First-principles data

| crystal | space group | system | theory | remark | result | observed |
|---|---|---|---|---|---|---|
| Al10NbW | P312 | Zr_Nb, 1 in 4 | r²SCAN | doubtful | density of states within about 0.4 eV of the Fermi level 0.314 states/eV per atom | - |
| LiPtF6 | R-3 | neutral Li interstitial, 32-atom cell, from the pure elements | LAK | doubtful: it includes the strain energy of another functional's geometry | formation energy -6.09 eV | - |
| ferroelectric LiNbO3 | R3c | - | HSE06@PBE | - | computed band gap 5.45 eV | optical gap 3.9 eV (single crystal, 298 K, approximate, absorption edge near 320 nm, undoped, unreduced) |
| AlInO3 | R3c | neutral V_Al, 40-atom cell, from the pure elements | SevenNet-l3i5+D3(BJ) (machine-learned potential) | - | formation energy 11.67 eV | - |